DFT results

Q: What does DFT-r2SCAN give for Rb₄Sr₄BiV₃O₁₆ [P1]?
A: The atomic volume is 16.6 A^3/atom.